Calculations on Cl at a subsurface interstitial site of the Ni/Si-terminated NiSi(010) surface (axes b < a < c, 1.7 Cl atoms/nm², most stable site 2.15 to 4.3 Å deep) with rev-vdW-DF2 (remark: a host atom moved far off its site; metastable, as a structure with a displaced host atom lies over 1 eV lower) yield a signed vertical distance of Cl above the clean slab's top atoms of -3.38 Å, a minimum Cl–Ni interatomic distance of 2.11 Å, a minimum Cl–Si interatomic distance of 2.20 Å and a partial charge on Cl from Bader analysis of -0.71 e.
Calculations on Cl substituting for one W atom at a depth of 3.1 Å in Si-terminated tetragonal WSi2(112) (chlorine relaxes away from the ideal site) with rev-vdW-DF2 yield a signed vertical distance of Cl above the clean slab's top atoms of -2.70 Å, an off-site displacement of Cl of 0.98 Å, a minimum Cl–Si interatomic distance of 2.34 Å, a partial charge on Cl from Bader analysis of -0.92 e and a Δr_max (host atoms) of 0.74 Å.